Relaxed structures from a DFT study of Ni on Ag's site at the 1/2⟨110⟩ edge dislocation in Ag (Fm-3m)

They can include metastable forms and reference structures, such as a clean host or a free molecule. Learned potentials proposed many of the starting structures, and made any amorphous part.

The defect in the perfect supercell (Ag287Ni), relaxed in PBEsol with the first 48 atoms held:
288
Lattice="22.9323 0 0 11.4661 21.0646 0 0 0 9.93" pbc="T T T"
Ag 5.733 7.022 0
Ag 8.6 7.022 0
Ag 11.466 7.022 0
Ag 14.333 7.022 0
Ag 10.033 2.341 0.828
Ag 18.633 9.362 0.828
Ag 21.499 9.362 0.828
Ag 24.366 9.362 0.828
Ag 21.499 16.384 0.828
Ag 8.6 4.681 1.655
Ag 11.466 4.681 1.655
Ag 20.066 11.703 1.655
Ag 22.932 11.703 1.655
Ag 10.033 0 2.483
Ag 7.166 7.022 2.483
Ag 10.033 7.022 2.483
Ag 12.899 7.022 2.483
Ag 21.499 14.043 2.483
Ag 17.199 9.362 3.31
Ag 20.066 9.362 3.31
Ag 22.932 9.362 3.31
Ag 25.799 9.362 3.31
Ag 10.033 4.681 4.138
Ag 21.499 11.703 4.138
Ag 5.733 7.022 4.965
Ag 8.6 7.022 4.965
Ag 11.466 7.022 4.965
Ag 14.333 7.022 4.965
Ag 10.033 2.341 5.793
Ag 18.633 9.362 5.793
Ag 21.499 9.362 5.793
Ag 24.366 9.362 5.793
Ag 21.499 16.384 5.793
Ag 8.6 4.681 6.62
Ag 11.466 4.681 6.62
Ag 20.066 11.703 6.62
Ag 22.932 11.703 6.62
Ag 10.033 0 7.448
Ag 7.166 7.022 7.448
Ag 10.033 7.022 7.448
Ag 12.899 7.022 7.448
Ag 21.499 14.043 7.448
Ag 17.199 9.362 8.275
Ag 20.066 9.362 8.275
Ag 22.932 9.362 8.275
Ag 25.799 9.362 8.275
Ag 10.033 4.681 9.103
Ag 21.499 11.703 9.103
Ag 8.598 -0.001 0
Ag 11.469 -0.001 0
Ag 17.201 7.019 0.001
Ag 20.067 7.017 0.002
Ag 22.932 7.017 0.003
Ag 25.797 7.019 0.001
Ag 17.198 14.044 0.001
Ag 20.065 14.044 0.001
Ag 22.933 14.044 0.001
Ag 25.8 14.044 0.001
Ag 25.807 21.062 -0.001
Ag 28.682 21.057 -0.001
Ag 1.423 2.324 0.828
Ag 4.295 2.336 0.827
Ag 7.164 2.339 0.827
Ag 12.902 2.339 0.827
Ag 15.771 2.336 0.827
Ag 18.643 2.323 0.828
Ag 21.499 2.322 0.832
Ag 7.167 9.365 0.826
Ag 10.033 9.367 0.825
Ag 12.899 9.365 0.826
Ag 15.767 9.361 0.827
Ag 27.232 9.361 0.827
Ag 10.033 16.432 0.79
Ag 12.9 16.383 0.826
Ag 15.762 16.385 0.828
Ag 18.63 16.385 0.829
Ag 24.369 16.385 0.829
Ag 27.236 16.384 0.828
Ag 30.098 16.383 0.827
Ag 8.6 11.71 1.65
Ag 11.466 11.71 1.65
Ag 11.437 18.724 1.613
Ag 31.562 18.724 1.613
Ag 2.863 4.676 1.655
Ag 5.731 4.679 1.655
Ag 14.334 4.679 1.655
Ag 17.203 4.675 1.655
Ag 20.067 4.672 1.659
Ag 22.931 4.672 1.659
Ag 14.333 11.703 1.653
Ag 17.199 11.703 1.655
Ag 25.799 11.703 1.655
Ag 28.665 11.703 1.653
Ag 14.314 18.722 1.652
Ag 17.19 18.724 1.654
Ag 20.063 18.724 1.655
Ag 22.935 18.724 1.655
Ag 25.808 18.723 1.655
Ag 28.684 18.721 1.652
Ag 7.162 -0.001 2.481
Ag 12.904 -0.002 2.481
Ag 21.499 -0.002 2.497
Ag 4.299 7.02 2.483
Ag 15.767 7.02 2.482
Ag 18.634 7.018 2.484
Ag 21.499 7.017 2.485
Ag 24.365 7.019 2.484
Ag 12.899 14.045 2.478
Ag 15.764 14.045 2.483
Ag 18.631 14.044 2.484
Ag 24.367 14.044 2.484
Ag 27.234 14.044 2.483
Ag 30.099 14.044 2.479
Ag 10.033 14.059 2.467
Ag 12.886 21.056 2.482
Ag 15.757 21.062 2.48
Ag 27.242 21.061 2.48
Ag 30.112 21.056 2.483
Ag 2.862 2.337 3.309
Ag 5.73 2.339 3.309
Ag 8.598 2.34 3.31
Ag 11.468 2.34 3.309
Ag 14.336 2.338 3.309
Ag 17.204 2.336 3.309
Ag 20.067 2.335 3.319
Ag 22.931 2.335 3.32
Ag 5.733 9.362 3.309
Ag 8.6 9.365 3.308
Ag 11.466 9.365 3.308
Ag 14.333 9.363 3.309
Ag 11.463 16.391 3.293
Ag 14.327 16.386 3.312
Ag 17.195 16.385 3.312
Ag 20.064 16.385 3.311
Ag 22.934 16.385 3.311
Ag 25.803 16.385 3.313
Ag 28.671 16.385 3.312
Ag 31.536 16.391 3.294
Ag 4.298 4.68 4.138
Ag 7.165 4.681 4.137
Ag 12.901 4.68 4.137
Ag 15.768 4.679 4.138
Ag 18.634 4.679 4.141
Ag 21.499 4.675 4.145
Ag 24.365 4.679 4.141
Ag 7.167 11.705 4.135
Ag 10.033 11.709 4.131
Ag 12.899 11.705 4.135
Ag 15.764 11.705 4.138
Ag 18.631 11.703 4.138
Ag 24.367 11.703 4.138
Ag 27.234 11.704 4.138
Ag 12.88 18.724 4.138
Ag 15.755 18.725 4.138
Ag 18.628 18.724 4.138
Ag 21.499 18.724 4.138
Ag 24.371 18.724 4.138
Ag 27.243 18.724 4.138
Ag 30.118 18.724 4.138
Ag 32.965 18.724 4.138
Ag 2.861 -0.001 4.964
Ag 5.729 -0.001 4.963
Ag 8.598 -0.001 4.965
Ag 11.468 -0.001 4.965
Ag 14.337 -0.001 4.963
Ag 17.199 7.022 4.966
Ag 20.066 7.019 4.968
Ag 22.932 7.019 4.968
Ag 25.799 7.022 4.966
Ag 8.601 14.049 4.956
Ag 11.465 14.049 4.956
Ag 14.328 14.048 4.966
Ag 17.196 14.046 4.967
Ag 20.064 14.044 4.966
Ag 22.934 14.044 4.966
Ag 25.802 14.045 4.967
Ag 28.67 14.047 4.966
Ag 11.463 21.058 4.982
Ag 28.671 21.062 4.964
Ag 31.536 21.058 4.982
Ag 1.433 2.34 5.797
Ag 4.298 2.34 5.792
Ag 7.165 2.34 5.792
Ag 12.901 2.34 5.792
Ag 15.768 2.339 5.792
Ag 18.633 2.339 5.797
Ag 21.499 2.325 5.809
Ag 7.167 9.365 5.792
Ag 10.033 9.367 5.79
Ag 12.898 9.366 5.791
Ag 15.765 9.365 5.793
Ag 27.233 9.364 5.793
Ag 10.033 16.386 5.779
Ag 12.886 16.393 5.793
Ag 15.757 16.388 5.795
Ag 18.628 16.386 5.795
Ag 24.37 16.385 5.795
Ag 27.242 16.387 5.796
Ag 30.112 16.393 5.794
Ag 2.867 4.681 6.622
Ag 5.733 4.681 6.62
Ag 14.333 4.681 6.62
Ag 17.199 4.681 6.622
Ag 20.066 4.674 6.626
Ag 22.932 4.674 6.626
Ag 8.601 11.712 6.616
Ag 11.464 11.712 6.617
Ag 14.329 11.709 6.62
Ag 17.198 11.705 6.62
Ag 25.801 11.705 6.621
Ag 28.669 11.708 6.62
Ag 14.314 18.727 6.623
Ag 17.19 18.725 6.621
Ag 20.063 18.724 6.621
Ag 22.935 18.724 6.621
Ag 25.808 18.725 6.622
Ag 28.684 18.727 6.624
Ag 11.436 18.725 6.663
Ag 31.561 18.725 6.663
Ag 1.434 0.001 7.449
Ag 4.296 0 7.447
Ag 7.163 -0.001 7.447
Ag 12.902 -0.001 7.447
Ag 15.77 -0.001 7.448
Ag 18.632 0.001 7.45
Ag 4.3 7.023 7.448
Ag 15.765 7.023 7.448
Ag 18.633 7.019 7.45
Ag 24.365 7.019 7.45
Ag 15.761 14.048 7.449
Ag 18.63 14.045 7.449
Ag 24.368 14.045 7.449
Ag 27.238 14.048 7.449
Ag 10.033 14.062 7.443
Ag 12.889 14.061 7.448
Ag 30.109 14.06 7.448
Ag 21.499 7.017 7.451
Ag 32.965 21.016 7.486
Ag 2.865 2.339 8.278
Ag 5.732 2.34 8.275
Ag 8.599 2.34 8.275
Ag 11.467 2.34 8.275
Ag 14.334 2.34 8.275
Ag 17.2 2.339 8.278
Ag 20.069 2.323 8.282
Ag 22.929 2.323 8.282
Ag 5.734 9.365 8.275
Ag 8.6 9.367 8.273
Ag 11.465 9.367 8.273
Ag 14.331 9.365 8.274
Ag 11.436 16.431 8.284
Ag 14.316 16.392 8.277
Ag 17.191 16.387 8.277
Ag 20.064 16.385 8.276
Ag 22.934 16.385 8.276
Ag 25.807 16.386 8.277
Ag 28.681 16.392 8.277
Ag 31.56 16.432 8.284
Ag 4.299 4.681 9.103
Ag 7.166 4.681 9.103
Ag 12.9 4.681 9.103
Ag 15.767 4.68 9.104
Ag 18.635 4.673 9.106
Ag 21.5 4.671 9.107
Ag 24.363 4.674 9.106
Ag 7.169 11.71 9.1
Ag 10.033 11.713 9.098
Ag 12.897 11.711 9.1
Ag 15.765 11.704 9.102
Ag 18.632 11.703 9.102
Ag 24.366 11.703 9.102
Ag 27.233 11.703 9.102
Ag 12.839 18.724 9.103
Ag 15.743 18.724 9.102
Ag 18.625 18.724 9.103
Ag 21.499 18.724 9.103
Ag 24.373 18.724 9.103
Ag 27.255 18.724 9.103
Ag 30.159 18.725 9.103
Ni 32.965 18.724 9.103
Ag 14.332 14.045 9.928
Ag 28.667 14.045 9.928
Ag 8.603 14.061 9.923
Ag 11.463 14.061 9.924
Ag 31.562 21.018 9.922
Ag 34.37 21.017 9.921
Ag 14.317 21.057 9.929
Ag 17.191 21.062 9.929
